Computed values

| Compound | Symmetry | System | Functional | Remark | Result |
|---|---|---|---|---|---|
| Ta3Si4Ge2 | C2 | on the lattice of V3Si4Ge2 | r²SCAN | - | mean NN distance 2.490 Å; mean distance between the tantalum site and the 10 closest atoms 2.611 Å |
| Co2 Mn1 Zn3 | Cmmm | -0.5% biaxial strain in the (001) plane | GGA-PBEsol | - | lattice parameter a 3.599 Å; lattice parameter b 10.79 Å; c-axis lattice parameter 3.693 Å; density 8.543 g/cc; mean NN distance 2.534 Å; shortest Co–neighbor distance in the first coordination shell 2.543 Å |
| As1 Au1 Se1 | P2$_1$/m | at 6 GPa | PET-OMat-S (machine-learned potential) | - | V/N 19.7 Å³/atom |
| Cu4 Li1 S4 | P-3m1 | - | AM05 | - | density of states within about 0.2 eV of the Fermi energy 0.281 states/eV per atom |
| MgLa2FeO6 | C2/m | - | WC | - | density of states within about 0.2 eV of the Fermi energy 0.531 states/eV per atom; spin polarization around the Fermi energy -100 %; largest local magnetic moment (spin contribution) 1.633 μ_B |
| Ni1 W1 | Pmma | - | r²SCAN | without LO-TO splitting | ω$_{max}$(Γ) 253 cm-1 |
| spinel CdGa2O4 | Fd-3m | at 4 GPa | optB88-vdW | - | CBM effective mass 0.21 mₑ |
| Cl4 Cr1 Li2 | C2/m | - | SevenNet-l3i5 (machine-learned potential) | - | formation energy per atom -1.48 eV per atom |
| C4H12F4O2Se2Sn2 | P-1 | - | PBEsol+D3(BJ) | - | CBM effective mass 1.88 mₑ |
| Ge2 Y1 | C2/m | - | GGA-PBEsol | - | formation energy per atom -0.60 eV per atom |
| Ba1 Cu2 Si1 | Pmmn | - | TM | doubtful: it includes the strain energy of another functional's geometry | formation energy per atom -0.25 eV per atom |
| C1 In2 N2 O2 | P6$_3$/mmc | - | DFT-LDA | doubtful | hole effective mass m$_h$* harmonically averaged over directions 1.417 mₑ |